| Crystal | Space group | System | Functional | Remark | Result |
|---|---|---|---|---|---|
| monoclinic HfO2 | P2_1/c, No. 14 | Lu–vacancy defect pair (Lu_{Hf}–Vac_{O}), charge 0, spin 1/2, on the O site with 3 Hf at a mean 2.08 Å, about C1 symmetry, nucleus: Hf with 7 O at 2.04 to 2.25 Å, 3.38 Å from the atom with the most spin | DD-PBE0 on HSE06 geometries | hardly checked against measurements for such a metal; the orbital term is left out, and may be large; the isotropic part lacks core polarization | A_iso(¹⁷⁷Hf) 16.6 MHz; ¹⁷⁷Hf anisotropic hyperfine parameter b (A∥ = a + 2b) 0.45 MHz |
| reaction Al(dmap)* → Al* + dmap* on Al/Cu-terminated θ-CuAl2(101) | - | dmap: 1-dimethylamino-2-propoxide | harmonic transition-state theory on RPBE//rev-vdW-DF2 | the saddle has no imaginary mode on a rigid slab | log10 of the rate constant of the forward reaction in s⁻¹ at 200 °C 3.5; log10 of the rate constant of the forward reaction in s⁻¹ at 300 °C 5.2; log10 of the rate constant of the forward reaction in s⁻¹ at 400 °C 6.4; log10 of the backward rate constant in site⁻¹ s⁻¹ at 300 °C and unit coverages 10.1 |
| beta-Si3N4 | - | Pd substitutional on Si (Pd_{Si}), charge +1, spin 1/2, about Cs symmetry, nucleus: Si with 4 N at 1.72 to 1.73 Å, 3.15 Å from the atom with the most spin, mean of 2 alike | HSE06 hybrid DFT | - | spin-up minus spin-down electron count in the atom's Voronoi cell 0.005 electrons; s-orbital spin population in the atom's PAW sphere 0.001 electrons; p-orbital spin population in the atom's PAW sphere 0.001 electrons; d contribution to the site's PAW-sphere spin magnetisation 0.004 electrons |
| GaP | - | O–vacancy defect pair (O_{P}–Vac_{Ga}), charge 0, spin 1, about C3v symmetry, nucleus: Ga with 4 P at 2.36 to 2.37 Å, 4.6 Å from the atom with the most spin, mean of 6 alike | HSE06 hybrid DFT | the isotropic part lacks core polarization | gallium-69 contact hyperfine constant -4.37 MHz; Ga-69 dipolar hyperfine constant A_dip (A∥ = A_iso + 2A_dip) -0.12 MHz |
| B diffusion along the Σ9 (114)[1-10] symmetric tilt grain boundary in bcc W | - | - | r2SCAN meta-GGA | this method missed its lab check | Q ∥ [1-10] (incl. any defect formation) 2.18 eV; Q ∥ [22-1] (incl. any defect formation) 4.43 eV; minimum activation energy over directions, referenced to bulk diffusion 0.48 eV; difference between grain-boundary and bulk activation energies plus segregation energy (lowest-barrier direction) -3.74 eV |
| tetragonal NbAl3 | I4/mmm, No. 139 | vacancy-assisted Zn migration, on the Al sublattice, in a pair with one Al vacancy | RPBE on r2SCAN geometries | not checked against measurements; activation energies built on it missed their lab check | barrier to migration parallel to the (001) plane 1.03 eV; upper limit on the migration energy for diffusion in all three dimensions 1.22 eV; E_saddle,max (solute hops) − E_min (solute–vacancy pair) 1.03 eV |
| interstitial H near the interface of Al2O3 on Ge(001) | - | 7.0 Å into the Ge from interface 2, the lower (001) face of Ge against Al2O3, bonded to 2 Ge at charge +1, bonded to 1 Ge at charge -1 | HSE06 hybrid DFT | one site in one model; a metastable level; this method missed its lab check | defect level (+1/0) above E_V of germanium 0.55 eV; distance of the (+1/0) trap level below E_C of Ge 0.11 eV; thermodynamic charge-state transition energy (+1/0) measured from the valence band top of amorphous Al2O3 2.81 eV; trap depth below the conduction band of amorphous Al2O3, +1/0 transition 2.63 eV; defect level (0/-1) above E_V of germanium 0.08 eV; distance of the (0/-1) trap level below E_C of Ge 0.58 eV |
| Si | - | Bi–Te defect pair (Bi_{Si}–Te_{Si}), charge 0, spin 1/2, about C3v symmetry, nucleus: Si with 4 Si at 2.35 to 2.36 Å, 5.72 Å from the atom with the most spin, mean of 6 alike | HSE06 hybrid DFT | probably depends on the cell's size | spin-up minus spin-down electron count in the atom's Voronoi cell 0.006 electrons; s-orbital spin population in the atom's PAW sphere 0.002 electrons; p-orbital spin population in the atom's PAW sphere 0.001 electrons |